Compound & Symmetry & Theory & Result \\
\hline
Hf2Se4Ti & C2/m & r²SCAN & logarithmic volume derivative of the magnetic moment 1.82; bulk modulus B 70.6 GPa \\
PPd8Sn2 & C2/m & r²SCAN & σ_abs/V for a small spherical nanoparticle in water at λ = 400–700 nm 20 μm²/μm³; σ_abs/V for a small spherical nanoparticle in water at λ = 700–1350 nm 5.1 μm²/μm³ \\
Br6OSr4 & P6_3mc & r²SCAN with spin–orbit coupling & valence-band spin splitting 0.00 meV; spin splitting of the conduction band 0.00 meV \\
NiPd3Sb8 & R-3 & r²SCAN & average interband ε₂ between 800 and 2500 nm 42 \\
GaSbY4 & C2/c & r²SCAN & abs(m_spin) on Y (SOC) 0.26 Bohr magnetons; total spin moment M_spin with spin–orbit coupling (SOC) 2.55 μB per formula unit \\
ordered KCd0.5Zn0.5F3 & Fm-3m & r²SCAN & n(K 3p) per atom summed over filled states 6.0; occupied K 3p band centre relative to the VBM -11.22 eV; n(Cd 4d) per atom summed over filled states 9.9; occupied Cd 4d band centre relative to the VBM -5.62 eV; n(Zn 3d) per atom summed over filled states 10; occupied Zn 3d band centre relative to the VBM -3.04 eV \\
Zr2GaN & R-3m & r²SCAN & modulus of rigidity 82.8 GPa; E-modulus 210 GPa; Poisson coefficient 0.27; ρ 6.88 g/cm³; bulk modulus B 152 GPa; universal elastic anisotropy (A_U) 0.95 \\
Br4Cl2Cs2Pt & I4/mmm & r²SCAN+rVV10 & cell volume per atom 31.7 Å³ per atom \\